Computed values

formula & system & method & remark & result \\
\hline
amorphous indium gallium zinc oxide with an atomic ratio of In:Ga:Zn = 2:1:1 & Ga atom (bonded to 4 O; 3.84 Å from the defect) at an O vacancy (charge +2; the missing O was bonded to 1 In, 2 Ga and 1 Zn; nearest metals In at 1.9 Å, Ga at 2.2 Å, Zn at 2.2 Å, Ga at 2.3 Å and Zn at 2.9 Å) & LAK on r²SCAN geometries & such values missed their lab check; a learned potential made the glass & ⁷¹Ga QCC (C_Q) 22.7 MHz \\
InGaZnO4 with an amorphous structure & O atom (bonded to 3 In; 3.62 Å from the defect) at an O vacancy holding one H (charge -1; as H on metal; the missing O was bonded to 3 In and 1 Zn; nearest metals In at 1.7 Å, Zn at 1.7 Å, In at 2.1 Å, In at 2.5 Å and Ga at 3.6 Å) & LAK on r²SCAN geometries & such values missed their lab check; a learned potential made the glass; it may ionize in a larger cell; metals trap two of the electrons, and in HSE06 such forms are almost never as stable as charge +1 & ¹⁷O quadrupole coupling C_Q (eQV_zz/h) 4.41 MHz \\
reaction Ru(C6H6)(chd)* → Ru(cyclo[CCHCHCHCHCH])(chd)* + H* on Al-terminated RuAl(100) precovered with 1.9 CH3CH(CH2)CH3 per nm² & 1.61 nm² cell, chd: 1,3-cyclohexadiene & harmonic transition-state theory on optB88-vdW//rev-vdW-DF2 & the same calculation in rev-vdW-DF2 missed its lab check on clean surfaces' barriers; the barrier may be too low, as DFT didn't follow the whole path; any barrier to entering the layer is left out; may be too fast, as any rise to the separated fragments isn't counted & log10 of the unblocked reaction probability per gas-surface encounter at 300 °C (no blocking by the layer) -0.5 \\
N substituting for O in a stack of a-HfO2 and a-SiO2 between TiN(001) electrodes, with 1.7 extra O per nm² & 7.2 Å from the electrode's outer plane at interface 1 (with the amorphous HfO2), in the amorphous HfO2, at a site bonded to 3 Hf, 8.6×10¹³ per cm² & LAK & one site in one model & defect-to-electrode electron transfer (Bader charge analysis) -0.52; Bader charge on N -1.76 e \\